First-principles data

Formula	Case	Method	Remark	Size of its energy difference between the two domains [eV]
Y-doped 180° (010) domain wall (Y on the Hf site) in the polar orthorhombic Pca2_1 phase of Hf0.5Zr0.5O2	with the tetragonal pattern kept and the polar layers in register, cations ordered in planes that alternate along c, at -2% biaxial strain across the polar axis, charge -1, defect at (0, 0, 0) of the non-polar parent's cell, one defect per 53 Å² of wall	HSE06 on r²SCAN+rVV10 geometries	not checked against measurements; uncorrected for its images' field, which can attract the wall	0.015